Computed values

adsorbate-free W(110) against non-crystalline Si3N4 with 4.3 NH2 and 4.3 NH per square nanometre, initial uptake of trichloro(cyclopentadienyl)hafnium after the inhibitor acetic acid (100 Pa; a layer with a one-molecule gap in each cell wherever it stays), precursor at 10 Pa | transition-state theory on rev-vdW-DF2//r²SCAN+rVV10 (no better than guessing on published processes) (remark: this method missed its lab check on sticking probabilities; first steps on ideal surfaces, not a film's selectivity; one patch of a glass that a learned potential made; the limits are for a further step that takes 1 s or no time; the slab has a lower form; this approach missed its lab check on selectivity; uptake on Si3N4 may be too low; uptake on W(110) is rough) | lower limit of log10 of the uptake rate on W(110) over that on Si3N4 (150 °C) -23.7 | lower limit of log10 of the uptake rate on W(110) over that on Si3N4 (250 °C) -21.4 | lower limit of log10 of the uptake rate on W(110) over that on Si3N4 (350 °C) -19.9 | upper limit of log10 of the uptake rate on W(110) over that on Si3N4 (150 °C) -18.3 | upper limit of log10 of the uptake rate on W(110) over that on Si3N4 (250 °C) -14.6 | upper limit of log10 of the uptake rate on W(110) over that on Si3N4 (350 °C) -12.0